Relaxed structures from a DFT study of H2O adsorbed on Mo(110) precovered with 2.3 (EtCp) per nm²

They can include metastable forms and reference structures, such as a clean host or a free molecule. Learned potentials proposed many of the starting structures, and made any amorphous part.

A slab (C28H38Mo100O), relaxed in rev-vdW-DF2 with the first 50 atoms held:
167
Lattice="13.6343 0 0 -4.5448 12.8545 0 0 0 25" pbc="T T F"
Mo 0 0 6
Mo 2.727 0 6
Mo 5.454 0 6
Mo 8.181 0 6
Mo 10.907 0 6
Mo -0.909 2.571 6
Mo 1.818 2.571 6
Mo 4.545 2.571 6
Mo 7.272 2.571 6
Mo 9.998 2.571 6
Mo -1.818 5.142 6
Mo 0.909 5.142 6
Mo 3.636 5.142 6
Mo 6.363 5.142 6
Mo 9.089 5.142 6
Mo -2.727 7.713 6
Mo 0 7.713 6
Mo 2.727 7.713 6
Mo 5.454 7.713 6
Mo 8.181 7.713 6
Mo -3.636 10.284 6
Mo -0.909 10.284 6
Mo 1.818 10.284 6
Mo 4.545 10.284 6
Mo 7.272 10.284 6
Mo 0.909 1.286 8.226
Mo 3.636 1.286 8.226
Mo 6.363 1.286 8.226
Mo 9.089 1.286 8.226
Mo 11.816 1.286 8.226
Mo 0 3.856 8.226
Mo 2.727 3.856 8.226
Mo 5.454 3.856 8.226
Mo 8.181 3.856 8.226
Mo 10.907 3.856 8.226
Mo -0.909 6.427 8.226
Mo 1.818 6.427 8.226
Mo 4.545 6.427 8.226
Mo 7.272 6.427 8.226
Mo 9.999 6.427 8.226
Mo -1.818 8.998 8.226
Mo 0.909 8.998 8.226
Mo 3.636 8.998 8.226
Mo 6.363 8.998 8.226
Mo 9.089 8.998 8.226
Mo -2.727 11.569 8.226
Mo 0 11.569 8.226
Mo 2.727 11.569 8.226
Mo 5.454 11.569 8.226
Mo 8.181 11.569 8.226
Mo 0.028 0.005 10.441
Mo 2.744 0.007 10.447
Mo 8.191 0.004 10.432
Mo 4.546 2.564 10.437
Mo 12.697 2.561 10.444
Mo 11.822 5.114 10.441
Mo 6.38 5.17 10.444
Mo 0.003 7.696 10.403
Mo 8.204 7.727 10.429
Mo 1.81 10.259 10.438
Mo 7.267 10.265 10.435
Mo 10.91 0 10.476
Mo 1.801 2.596 10.461
Mo 7.268 2.575 10.488
Mo 9.974 2.575 10.46
Mo 3.66 5.12 10.477
Mo 0.907 5.15 10.464
Mo 9.106 5.154 10.453
Mo -2.713 7.703 10.477
Mo 2.749 7.684 10.463
Mo 5.444 7.73 10.468
Mo -0.936 10.287 10.46
Mo 4.521 10.304 10.478
Mo 9.985 10.291 10.46
Mo 0.941 12.836 10.479
Mo 3.675 1.267 12.531
Mo 6.382 1.282 12.547
Mo 6.343 9.037 12.547
Mo 0.885 1.214 12.637
Mo 9.135 1.306 12.63
Mo 11.863 1.273 12.569
Mo 2.731 3.793 12.57
Mo 10.956 3.92 12.646
Mo 1.836 6.351 12.583
Mo 7.29 6.422 12.598
Mo 10.01 6.42 12.594
Mo -1.813 9.004 12.572
Mo 0.916 8.996 12.555
Mo 9.138 9.009 12.593
Mo 5.454 11.564 12.564
Mo 0.022 3.793 12.749
Mo 5.432 3.83 12.738
Mo 8.166 3.913 12.705
Mo 4.595 6.441 12.72
Mo -0.891 6.474 12.669
Mo 3.569 8.978 12.727
Mo 0.037 11.52 12.705
Mo 8.135 11.53 12.667
Mo -2.663 11.598 12.783
Mo 2.761 11.6 12.772
C 13.25 0.213 14.54
C 11.504 5.372 14.533
C 12.102 3.969 14.649
C 7.436 5.284 14.637
C 0.229 5.543 14.56
C 6.239 6.204 14.637
C 1.932 9.187 14.621
C 0.698 10.053 14.602
C 9.332 10.797 14.624
C 1.136 0.125 14.65
H 9.606 2.568 14.7
C 6.89 3.899 14.724
C 5.045 5.326 14.731
C 3.088 10.113 14.738
C 1.172 11.456 14.711
C -0.067 4.113 14.842
C -1.012 6.343 14.782
C 8.17 11.695 14.79
O 9.66 1.597 14.939
C 5.441 3.938 14.942
H 1.186 5.955 14.94
C -3.048 11.556 14.875
H 2.775 2.995 15.037
H 9.259 9.754 14.98
C 2.617 11.486 14.961
H 12.725 1.022 15.073
H 10.579 5.594 15.088
H -2.235 8.877 15.139
H 6.277 9.611 15.108
H 1.699 0.881 15.209
H 7.441 3.103 15.234
H 4.099 5.688 15.152
H 6.288 7.11 15.25
H 1.916 8.275 15.228
H -0.169 9.74 15.188
H 4.02 9.797 15.219
H 0.55 12.233 15.177
H 11.614 3.2 15.258
H 8.282 5.564 15.273
H 8.869 1.372 15.471
H 5.011 1.962 15.647
H 0.474 3.548 15.605
H -2.335 11.255 15.647
H 6.248 12.109 15.615
C 4.766 3.005 15.922
C 7.121 11.475 15.855
H 7.334 0.513 15.956
C 3.256 3.169 16.024
C -1.06 7.254 15.986
H 10.43 7.688 16.025
H -0.114 7.819 16.034
C -2.237 8.217 16.029
H 4.266 12.348 16.021
C 6.685 10.027 16.053
C 3.166 12.331 16.08
H 2.975 4.177 16.366
H 7.523 9.384 16.365
H 2.825 2.445 16.733
H 5.9 9.952 16.822
H 7.519 11.855 16.82
H 5.21 3.179 16.924
H -1.076 6.619 16.897
H -2.203 8.856 16.926
C 2.746 11.817 17.466
H 3.108 10.79 17.621
H 1.651 11.807 17.566
H 3.158 12.449 18.267

A slab (C28H38Mo100O), relaxed in rev-vdW-DF2 with the first 50 atoms held:
167
Lattice="13.6343 0 0 -4.5448 12.8545 0 0 0 25" pbc="T T F"
Mo 0 0 6
Mo 2.727 0 6
Mo 5.454 0 6
Mo 8.181 0 6
Mo 10.907 0 6
Mo -0.909 2.571 6
Mo 1.818 2.571 6
Mo 4.545 2.571 6
Mo 7.272 2.571 6
Mo 9.998 2.571 6
Mo -1.818 5.142 6
Mo 0.909 5.142 6
Mo 3.636 5.142 6
Mo 6.363 5.142 6
Mo 9.089 5.142 6
Mo -2.727 7.713 6
Mo 0 7.713 6
Mo 2.727 7.713 6
Mo 5.454 7.713 6
Mo 8.181 7.713 6
Mo -3.636 10.284 6
Mo -0.909 10.284 6
Mo 1.818 10.284 6
Mo 4.545 10.284 6
Mo 7.272 10.284 6
Mo 0.909 1.286 8.226
Mo 3.636 1.286 8.226
Mo 6.363 1.286 8.226
Mo 9.089 1.286 8.226
Mo 11.816 1.286 8.226
Mo 0 3.856 8.226
Mo 2.727 3.856 8.226
Mo 5.454 3.856 8.226
Mo 8.181 3.856 8.226
Mo 10.907 3.856 8.226
Mo -0.909 6.427 8.226
Mo 1.818 6.427 8.226
Mo 4.545 6.427 8.226
Mo 7.272 6.427 8.226
Mo 9.999 6.427 8.226
Mo -1.818 8.998 8.226
Mo 0.909 8.998 8.226
Mo 3.636 8.998 8.226
Mo 6.363 8.998 8.226
Mo 9.089 8.998 8.226
Mo -2.727 11.569 8.226
Mo 0 11.569 8.226
Mo 2.727 11.569 8.226
Mo 5.454 11.569 8.226
Mo 8.181 11.569 8.226
Mo 0.008 0.009 10.423
Mo 5.473 0.016 10.444
Mo 4.522 2.569 10.446
Mo 9.991 2.564 10.44
Mo 3.638 5.113 10.444
Mo -1.805 5.164 10.444
Mo 0.022 7.722 10.424
Mo 5.46 7.708 10.408
Mo -0.914 10.271 10.44
Mo 7.26 10.263 10.447
Mo 8.2 0 10.463
Mo 1.808 2.562 10.467
Mo 7.254 2.604 10.452
Mo 12.71 2.583 10.476
Mo 0.922 5.143 10.457
Mo 9.111 5.127 10.477
Mo 6.36 5.16 10.466
Mo -2.733 7.728 10.465
Mo 2.741 7.699 10.46
Mo 8.196 7.69 10.468
Mo 1.805 10.295 10.458
Mo 4.524 10.287 10.466
Mo 9.977 10.293 10.471
Mo -1.805 12.834 10.467
Mo 6.383 12.838 10.473
Mo 9.112 1.263 12.547
Mo 11.823 1.28 12.539
Mo 0.922 8.947 12.536
Mo -1.831 9.004 12.543
Mo -2.738 11.566 12.535
Mo 6.335 1.242 12.612
Mo 0.923 1.301 12.551
Mo 8.172 3.806 12.572
Mo -0.899 6.397 12.604
Mo 1.828 6.4 12.59
Mo 7.285 6.373 12.59
Mo 4.562 6.514 12.641
Mo 3.601 9.032 12.575
Mo 6.378 9.04 12.592
Mo 3.671 1.231 12.672
Mo 5.463 3.848 12.722
Mo 10.884 3.83 12.726
Mo -0.022 3.883 12.71
Mo 2.763 3.894 12.661
Mo 10.04 6.431 12.723
Mo 9.044 8.963 12.711
Mo -0.014 11.503 12.698
Mo 5.469 11.534 12.729
Mo 2.727 11.604 12.726
Mo 8.228 11.604 12.706
C 3.298 5.434 14.523
C 6.406 0.123 14.636
C 5.14 0.941 14.629
C 3.917 4.048 14.65
C -0.759 5.262 14.643
C 5.654 5.645 14.567
C -1.969 6.163 14.64
C 7.49 9.272 14.629
C 6.283 10.182 14.627
C -1.283 3.872 14.726
C 10.484 5.267 14.741
C 8.672 10.161 14.729
C 1.423 11.557 14.715
C 6.816 11.571 14.719
C -0.526 12.832 14.716
C 5.378 4.215 14.826
C 4.403 6.427 14.758
C 10.906 3.886 14.947
H 6.605 6.069 14.949
C -0.019 11.482 14.909
C 8.259 11.543 14.92
H 8.255 2.86 14.981
H 3.257 9.042 15.01
H 3.048 0.258 15.139
H 2.371 5.639 15.083
H -0.693 3.066 15.178
H 3.413 3.27 15.235
H 9.534 5.612 15.165
H -1.933 7.073 15.248
H 9.621 9.819 15.16
H 2.047 10.783 15.172
H 6.241 12.396 15.153
H 7.209 0.472 15.291
H 5.117 1.826 15.267
H 0.084 5.552 15.277
H 7.453 8.371 15.252
H 5.436 9.889 15.253
H 13.26 0.693 15.535
H -0.249 9.453 15.547
H -1.754 10.372 15.51
H 10.515 1.888 15.613
H 5.956 3.643 15.557
H -3.555 12.435 15.602
H 4.15 11.824 15.719
H 2.2 7.885 15.84
C -0.683 10.444 15.777
C 8.997 12.514 15.807
C 10.235 2.919 15.896
C 4.332 7.384 15.926
C 3.182 8.38 15.902
C 8.719 3.033 15.979
H 5.291 7.926 15.984
H 8.4 4.025 16.335
H 8.307 2.275 16.661
O 4.131 11.929 16.694
H 3.19 9.033 16.788
H 10.657 3.088 16.908
H 4.27 6.784 16.858
H 4.974 11.543 16.985
C -0.529 10.755 17.272
C 8.729 12.268 17.298
H -0.999 11.719 17.523
H 7.661 12.4 17.532
H 0.533 10.818 17.552
H 9.015 11.245 17.585
H 0.21 0.116 17.924
H -1.002 9.976 17.888

A slab (C28H38Mo100O), relaxed in rev-vdW-DF2 with the first 50 atoms held:
167
Lattice="13.6343 0 0 -4.5448 12.8545 0 0 0 25" pbc="T T F"
Mo 0 0 6
Mo 2.727 0 6
Mo 5.454 0 6
Mo 8.181 0 6
Mo 10.907 0 6
Mo -0.909 2.571 6
Mo 1.818 2.571 6
Mo 4.545 2.571 6
Mo 7.272 2.571 6
Mo 9.998 2.571 6
Mo -1.818 5.142 6
Mo 0.909 5.142 6
Mo 3.636 5.142 6
Mo 6.363 5.142 6
Mo 9.089 5.142 6
Mo -2.727 7.713 6
Mo 0 7.713 6
Mo 2.727 7.713 6
Mo 5.454 7.713 6
Mo 8.181 7.713 6
Mo -3.636 10.284 6
Mo -0.909 10.284 6
Mo 1.818 10.284 6
Mo 4.545 10.284 6
Mo 7.272 10.284 6
Mo 0.909 1.286 8.226
Mo 3.636 1.286 8.226
Mo 6.363 1.286 8.226
Mo 9.089 1.286 8.226
Mo 11.816 1.286 8.226
Mo 0 3.856 8.226
Mo 2.727 3.856 8.226
Mo 5.454 3.856 8.226
Mo 8.181 3.856 8.226
Mo 10.907 3.856 8.226
Mo -0.909 6.427 8.226
Mo 1.818 6.427 8.226
Mo 4.545 6.427 8.226
Mo 7.272 6.427 8.226
Mo 9.999 6.427 8.226
Mo -1.818 8.998 8.226
Mo 0.909 8.998 8.226
Mo 3.636 8.998 8.226
Mo 6.363 8.998 8.226
Mo 9.089 8.998 8.226
Mo -2.727 11.569 8.226
Mo 0 11.569 8.226
Mo 2.727 11.569 8.226
Mo 5.454 11.569 8.226
Mo 8.181 11.569 8.226
Mo 0.009 0.008 10.423
Mo 5.474 0.015 10.444
Mo 4.524 2.568 10.448
Mo 9.991 2.566 10.438
Mo 3.64 5.112 10.443
Mo -1.804 5.163 10.442
Mo 0.021 7.722 10.425
Mo 5.461 7.707 10.408
Mo -0.917 10.271 10.441
Mo 7.257 10.264 10.448
Mo 8.199 0.001 10.456
Mo 1.812 2.559 10.467
Mo 7.253 2.604 10.452
Mo 12.711 2.583 10.473
Mo 0.925 5.141 10.455
Mo 9.112 5.129 10.479
Mo 6.362 5.16 10.465
Mo 2.741 7.697 10.461
Mo 8.197 7.694 10.474
Mo 10.899 7.729 10.472
Mo 1.802 10.293 10.455
Mo 4.521 10.285 10.46
Mo 9.975 10.293 10.475
Mo -1.804 12.833 10.469
Mo 6.382 12.841 10.469
Mo 9.111 1.27 12.537
Mo 11.825 1.283 12.535
Mo 0.918 8.944 12.534
Mo -2.742 11.562 12.539
Mo 6.34 1.239 12.614
Mo 0.931 1.295 12.551
Mo 8.174 3.812 12.571
Mo -0.896 6.394 12.604
Mo 1.829 6.398 12.59
Mo 7.288 6.377 12.599
Mo 4.565 6.511 12.642
Mo -1.839 9.003 12.551
Mo 3.599 9.026 12.567
Mo 6.377 9.04 12.595
Mo 3.677 1.228 12.677
Mo 5.47 3.849 12.723
Mo 10.886 3.829 12.727
Mo -0.014 3.879 12.704
Mo 2.769 3.892 12.662
Mo 10.038 6.434 12.732
Mo 9.036 8.974 12.732
Mo -0.016 11.505 12.696
Mo 5.457 11.534 12.71
Mo 2.722 11.599 12.711
Mo 8.213 11.614 12.707
C 3.304 5.425 14.525
C 6.445 0.084 14.636
C 5.194 0.925 14.644
C -0.727 5.225 14.637
C 5.661 5.645 14.564
C -1.927 6.136 14.64
C 7.462 9.318 14.635
C 6.234 10.198 14.622
C -1.262 3.839 14.719
C 3.927 4.041 14.651
C 10.516 5.248 14.731
C 8.624 10.24 14.729
C 1.437 11.527 14.715
C 6.728 11.594 14.717
C -0.489 12.835 14.728
C 5.389 4.214 14.825
C 4.406 6.423 14.758
C 10.926 3.864 14.939
H 6.609 6.074 14.95
C -0.006 11.476 14.912
C 8.17 11.608 14.92
H 8.261 2.87 15.003
H 3.265 9.037 15.024
H 2.378 5.628 15.087
H 3.089 0.273 15.151
H -0.677 3.029 15.17
H 3.428 3.262 15.238
H 9.561 5.587 15.15
H -1.864 7.045 15.249
H 5.386 9.901 15.244
H 9.57 9.939 15.19
H 2.057 10.739 15.151
H 6.118 12.395 15.152
H 7.28 0.407 15.267
H 5.186 1.811 15.281
H 0.122 5.507 15.267
H 7.44 8.437 15.284
H -0.277 9.443 15.527
H -1.767 10.382 15.466
H 13.055 0.757 15.603
H 10.512 1.879 15.63
H 5.967 3.648 15.559
H -3.679 12.604 15.559
H 9.653 7.8 15.695
H 2.207 7.878 15.85
C -0.702 10.438 15.757
C 8.88 12.592 15.814
C 10.249 2.917 15.904
C 4.34 7.374 15.93
C 3.19 8.371 15.912
C 8.734 3.059 15.992
H 5.299 7.916 15.988
H 8.435 4.064 16.328
H 8.309 2.33 16.7
O 9.623 7.888 16.672
H 3.2 9.012 16.808
H 10.68 3.09 16.912
H 4.28 6.771 16.86
H 10.195 7.168 16.986
C -0.588 10.73 17.259
C 8.697 12.255 17.301
H 9.082 11.249 17.524
H -1.031 11.707 17.505
H 0.465 10.747 17.578
H 7.632 12.277 17.579
H -1.115 9.962 17.847
H 0.142 0.123 17.937

A slab (C28H36Mo100), relaxed in rev-vdW-DF2 with the first 50 atoms held:
164
Lattice="13.6343 0 0 -4.5448 12.8545 0 0 0 25" pbc="T T F"
Mo 0 0 6
Mo 2.727 0 6
Mo 5.454 0 6
Mo 8.181 0 6
Mo 10.907 0 6
Mo -0.909 2.571 6
Mo 1.818 2.571 6
Mo 4.545 2.571 6
Mo 7.272 2.571 6
Mo 9.998 2.571 6
Mo -1.818 5.142 6
Mo 0.909 5.142 6
Mo 3.636 5.142 6
Mo 6.363 5.142 6
Mo 9.089 5.142 6
Mo -2.727 7.713 6
Mo 0 7.713 6
Mo 2.727 7.713 6
Mo 5.454 7.713 6
Mo 8.181 7.713 6
Mo -3.636 10.284 6
Mo -0.909 10.284 6
Mo 1.818 10.284 6
Mo 4.545 10.284 6
Mo 7.272 10.284 6
Mo 0.909 1.286 8.226
Mo 3.636 1.286 8.226
Mo 6.363 1.286 8.226
Mo 9.089 1.286 8.226
Mo 11.816 1.286 8.226
Mo 0 3.856 8.226
Mo 2.727 3.856 8.226
Mo 5.454 3.856 8.226
Mo 8.181 3.856 8.226
Mo 10.907 3.856 8.226
Mo -0.909 6.427 8.226
Mo 1.818 6.427 8.226
Mo 4.545 6.427 8.226
Mo 7.272 6.427 8.226
Mo 9.999 6.427 8.226
Mo -1.818 8.998 8.226
Mo 0.909 8.998 8.226
Mo 3.636 8.998 8.226
Mo 6.363 8.998 8.226
Mo 9.089 8.998 8.226
Mo -2.727 11.569 8.226
Mo 0 11.569 8.226
Mo 2.727 11.569 8.226
Mo 5.454 11.569 8.226
Mo 8.181 11.569 8.226
Mo 0.031 0.004 10.443
Mo 2.744 0.007 10.448
Mo 8.193 0.006 10.429
Mo 4.54 2.567 10.437
Mo 12.697 2.558 10.447
Mo 11.822 5.11 10.445
Mo 6.379 5.169 10.447
Mo 0.006 7.698 10.409
Mo 8.206 7.725 10.429
Mo 1.811 10.259 10.445
Mo 7.269 10.263 10.439
Mo 1.797 2.597 10.461
Mo 7.255 2.587 10.479
Mo 9.972 2.571 10.454
Mo 3.659 5.122 10.479
Mo 0.906 5.152 10.465
Mo 9.104 5.151 10.457
Mo -2.712 7.699 10.478
Mo 2.747 7.688 10.47
Mo 5.446 7.729 10.47
Mo -0.933 10.284 10.466
Mo 4.528 10.299 10.47
Mo 9.986 10.289 10.461
Mo 0.932 12.84 10.469
Mo 6.378 12.848 10.474
Mo 3.673 1.269 12.529
Mo 6.374 1.284 12.541
Mo 6.346 9.036 12.547
Mo 0.878 1.213 12.636
Mo 9.115 1.3 12.56
Mo 11.834 1.27 12.593
Mo 2.727 3.796 12.57
Mo 1.835 6.357 12.589
Mo 7.294 6.418 12.594
Mo 10.014 6.406 12.595
Mo -1.807 8.998 12.572
Mo 0.932 9.011 12.586
Mo 9.143 9.007 12.591
Mo 5.457 11.579 12.57
Mo 0.016 3.791 12.749
Mo 5.432 3.836 12.74
Mo 8.164 3.885 12.71
Mo 10.939 3.891 12.654
Mo 4.592 6.438 12.722
Mo -0.886 6.47 12.671
Mo 3.58 8.982 12.724
Mo 0.034 11.519 12.705
Mo 8.137 11.532 12.672
Mo 2.76 11.609 12.716
Mo -2.662 11.597 12.785
C 13.241 0.198 14.536
C 11.487 5.371 14.533
C 1.129 0.129 14.649
C 7.448 5.282 14.637
C 0.215 5.515 14.577
C 6.248 6.193 14.639
C 2.018 9.284 14.634
C 0.77 10.135 14.622
C 9.352 10.79 14.606
C 6.915 3.894 14.727
C 12.071 3.963 14.65
C 5.061 5.307 14.735
C 3.16 10.231 14.743
C 1.231 11.54 14.723
C -1.018 6.329 14.782
C 8.177 11.674 14.79
C -0.099 4.089 14.851
C -3.039 11.565 14.876
C 2.672 11.591 14.932
H 2.797 2.991 15.037
C 5.468 3.923 14.952
H 1.174 5.919 14.959
H 9.292 9.746 14.96
H 12.705 1.003 15.067
H 10.563 5.598 15.088
H -2.168 8.914 15.099
H 6.301 9.585 15.111
H 1.683 0.891 15.209
H 7.5 3.088 15.186
H 11.544 3.193 15.225
H 4.112 5.664 15.156
H 6.292 7.101 15.249
H -0.081 9.816 15.227
H 4.112 9.931 15.192
H 0.602 12.327 15.16
H 8.299 5.567 15.264
H 2.019 8.384 15.259
H 4.379 12.748 15.54
H 7.391 0.749 15.618
H 5.031 1.941 15.641
H 0.441 3.508 15.602
H -2.331 11.269 15.653
H 6.282 12.069 15.693
C 3.318 12.624 15.818
C 4.79 2.982 15.922
C 7.163 11.431 15.884
C 3.28 3.151 16.026
C -1.047 7.264 15.968
H 10.454 7.748 15.972
H -0.089 7.81 16.001
C -2.201 8.254 15.99
C 6.731 9.978 16.056
H 7.576 9.328 16.331
H 3.001 4.155 16.382
H 2.847 2.418 16.725
H 5.966 9.883 16.842
H 7.596 11.782 16.844
H 5.234 3.146 16.925
H -1.077 6.65 16.892
H -2.165 8.897 16.885
C 3.197 12.279 17.309
H 3.693 11.322 17.533
H 2.141 12.186 17.607
H 8.205 0.203 17.933
